{"formula": "Σ13 (001) twist grain boundary in fcc Rh", "xc": "r2SCAN", "shortest Rh–Rh interatomic distance [Å]": 2.42}